Computed values

tetragonal Ir7GeSi6 [P4/mmm] by r²SCAN (remark: doubtful: it includes the strain energy of another functional's geometry) -> formation energy -0.27 eV/atom